Task: estimate the TPSS result for Au3 Si1 Y2 (Pmm2).
Answer: density of states within about 0.2 eV of the Fermi energy 0.456 states/eV per atom

Q: What does M06-HF give for Ag2 Ga1 In1 O4 (P-3m1)?
A: The onset energy of strong light absorption (abs. coeff. 10/μm) is 11.67 eV, the 589 nm reflectivity is 6.638 %, the RI at 589 nm is 1.694, the absorption index k at 589 nm is 0.000, the RI at 193 nm is 1.788 and the absorption index k at 193 nm is 0.000.

Q: What does DFT-HSE06 give for Cl6 Ir1 K1 Mg1 (P312)?
A: The theoretical minimum direct band gap is 3.935 eV and the median energy of optical transitions is 10.71 eV.

Q: What does DFT-r2SCAN give for As4 Hf1 Ni4 Zr2 (Pm) (constrained to the HfZr2Pd4As4 lattice)?
A: The nearest-neighbor distance averaged over all atoms is 2.545 angstrom and the Ni-site bond distance averaged over the first neighbor shell is 2.752 angstrom.